Computed values

## hexagonal ScTaN₂ (#194)
r²SCAN, quasi-harmonic to first order results
mean linear thermal expansion at 300 K by r2SCAN: 5.4 10⁻⁶/K
mean linear thermal expansion from 300 to 1000 K by r2SCAN: 6.69 10⁻⁶/K
mean Grüneisen parameter at 300 K by r2SCAN: 1.66
thermal pressure coefficient at 300 K by r2SCAN: 4.63 MPa/K